Task: estimate the SevenNet-l3i5 (machine-learned potential) result for monoclinic intermetallic BaCo2Cu in Cm, no. 8.
Answer: maximum phonon frequency at Γ (simulation cell) 255.6 1/cm

Q: What does PBEsol give for orthorhombic BaSrCu3O5 (barium strontium copper oxide) in Amm2, no. 38 (-3% biaxial strain in the (001) plane, other dimensions held)?
A: The electronic DOS in a window of about ±0.2 eV centered on the Fermi energy is 0.313 states/eV per atom and the mean in-plane stress (negative in compression) is -8.142 GPa.

Q: What does r2SCAN give for trigonal SrCa2F6 (strontium calcium fluoride) in P-31m, no. 162?
A: The E_f is -4.13 eV per atom.

Q: What does PET-OMat-S (machine-learned potential) give for monoclinic BaAu2As2 (barium gold arsenide) in P2_1/m, no. 11?
A: The compression modulus is 68 GPa.